When ordered GaP0.2As0.6Sb0.2 (Imm2, no. 44) is calculated with SevenNet-0 (machine-learned potential), the Debye characteristic temperature from elastic data is 250.9 K.

We ran GGA-PBEsol on CdCa2SbBr3 (P4/mmm, no. 123) and found that its Debye characteristic temperature from elastic data is 218.1 K.